Compound, Method, Remark, ΔE_rxn (species adsorbed separately) [eV]
the reaction SiH2Br* → SiH2* + Br* on Si-terminated NbSi2(10-12), RPBE//rev-vdW-DF2, not checked against measurements, -0.55